Formula & Space group & Case & Functional & Remark & Result \\
\hline
Cd5ZnS4Te2 & P3m1 & neutral S vacancy (site 3 of 4), 36-atom cell & HSEsol & - & computed largest energy gap near the Fermi level 0.674 eV; computed E$_{LUMO}$ − E$_{HOMO}$ 0.674 eV \\
RhZn2Ga & P4/mmm & Ag substituting for Rh, 1 in 8 & r²SCAN & - & a-axis lattice constant 3.798 Å; lattice parameter c 3.884 Å; doped-site bond distance d$_{avg}$, averaged over the 12 nearest neighbours 2.816 Å; relative change in mean atomic volume 2.055 % \\
tetragonal Au$_{2}$InAl$_{3}$ & #115 & Ge$_{\mathrm{In}}$ defect, 1 of 4 replaced & PET-MAD-S 1.6 (machine-learned potential) & - & substitution energy E$_{sub}$ 0.3 eV \\
(001)-oriented monoclinic V$_{2}$MnPd$_{8}$ surface & #12 & 11.7-Å-thick slab & PBEsol & doubtful & near-Fermi-level density of states (DOS, window half-width ≈ 0.2 eV) 0.957 states/eV per atom; spin polarization near the Fermi level -34.42 %; highest spin moment of any atom 3.826 μ_B \\
trigonal SnSb$_{11}$ & #156 & Bi$_{\mathrm{Sn}}$ defect, 1 of 4 replaced & LDA & - & near-Fermi-level density of states (DOS, window half-width ≈ 0.4 eV) 0.250 states/eV per atom \\
Nb2CoSi2 & C2/m & Fe substituting for Co, 1 in 6 & r²SCAN & - & substitution energy E$_{sub}$ 0.6 eV \\
(110)-oriented tetragonal TiVAl$_{2}$ surface & #123 & 9.6-Å-thick slab & WC & - & electron work function 4.2 eV \\
(110)-oriented orthorhombic FeIrCo$_{4}$ surface & #47 & 8.2-Å-thick slab & OFR2 & not the ground state; doubtful: it includes the strain energy of another functional's geometry & surface energy γ 2.3 J/m2 \\
(11$\bar{2}$0)-oriented trigonal NiSiP$_{2}$ surface & #156 & 6.9-Å-thick slab & PBEsol & - & near-Fermi-level density of states (DOS, window half-width ≈ 0.2 eV) 0.556 states/eV per atom \\
monoclinic AlIn$_{7}$P$_{2}$Sb$_{6}$ & #6 & - & HSE06 & - & computed bandgap 0.0 eV \\
(110)-oriented cubic Sr$_{2}$AgBi surface & #225 & 8.4-Å-thick slab & r²SCAN & - & mean nearest-neighbour (NN) spacing 3.396 Å; extent of the slab's atomic coordinates along the surface normal 5.775 Å; smallest interatomic separation 3.334 Å \\
monoclinic Ca$_{8}$Ga$_{2}$Si & #12 & - & MACE-MPA-0 (machine-learned potential) & - & Hill shear modulus 14.42 GPa; Young's modulus (Voigt–Reuss–Hill average) 36.60 GPa; isotropic Poisson ratio (VRH) 0.269; longitudinal wave velocity of the polycrystalline aggregate 4.316 km/s; transverse elastic wave velocity in the polycrystal 2.425 km/s; Θ$_{D}$ (elastic) 258.4 K \\